Calculated properties

Q: What does OFR2 give for AuIn3As2Te2 (P-4m2, tetragonal) (at p = 6 GPa)?
A: The calculated band gap Eg is 0.0 eV.

Q: What does HSE give for Zr4AgIn (P2/m, monoclinic)?
A: The D(E) averaged from about 0.4 eV below to about 0.4 eV above EF is 0.630 states/eV per atom.

Q: What does GGA-PBEsol give for In5P2As2Sb (Cm, monoclinic) (+1.6% axial strain along [100] at fixed cross-section)?
A: The E(ε) − E(0) is 2.276 meV per atom and the uniaxial tensile stress (negative in compression) is 1.603 GPa.

Task: estimate the PET-OMat-S (machine-learned potential) result for PdZn2 (P-3m1, trigonal).
Answer: lowest optical-branch frequency at the BZ center (negative for an imaginary mode) 81.39 cm^-1

Q: What does GGA-PBEsol give for BaAu2Bi2 (P21/m, monoclinic) (remark: without LO-TO splitting)?
A: The highest phonon wavenumber at q = 0 (without LO–TO splitting) is 125 cm^-1.

Task: estimate the rMS-RPBEl result for Cs2SeF2Br2Cl2 (Fmmm, orthorhombic).
Answer: E_form -1.4 eV atom⁻¹

Task: estimate the SevenNet-0+D3(BJ) (machine-learned potential) result for GaB3As3Sb (P3m1, trigonal).
Answer: lowest optical-branch frequency at the BZ center (negative for an imaginary mode) 53.03 cm^-1

Task: estimate the r²SCAN result for Rb2K2SeS (Pmn21, orthorhombic) ((010)-plane biaxial strain: -1%).
Answer: volume 34 Å3/atom

Task: estimate the r²SCAN result for Zn2HgAsI3 (Pm, monoclinic) ((010)-plane biaxial strain: +0.8%).
Answer: E(ε) − E(0) 0.487 meV per atom and average of the two in-plane principal stresses (tension taken as positive) 0.275 GPa

Task: estimate the MS0 result for La2AlSn (Amm2, orthorhombic).
Answer: volume 31 Å3/atom

Task: estimate the HSE result for AgZrSe2 (P-3m1, trigonal) (remark: without LO-TO splitting).
Answer: highest phonon wavenumber at q = 0 (without LO–TO splitting) 241 cm^-1

Q: What does vdW-DF give for PBiO5 (C2/c)?
A: The volume is 15 Å3/atom.

Task: estimate the r²SCAN result for RbKS5 (Cm).
Answer: compression modulus 8 GPa

Task: estimate the HSE result for TaPdCu (P-6m2, hexagonal) (remark: without LO-TO splitting).
Answer: highest phonon wavenumber at q = 0 (without LO–TO splitting) 248 cm^-1

Q: What does GGA-PBEsol give for HgSn2ZnS4 (C2/m, monoclinic)?
A: The E_form is -0.4 eV atom⁻¹.

Task: estimate the r2SCAN+SOC result for vanadium ditelluride (P-3m1, trigonal) ([1-100], [0001] shear strain component = +2.4%) (remark: doubtful: the cells may be in different spin or electronic states, so their differences needn't come from the stated change).
Answer: D(E) averaged from about 0.2 eV below to about 0.2 eV above EF 0.703 states/eV per atom and largest single-site spin moment (m_max) 1.672 Bohr magnetons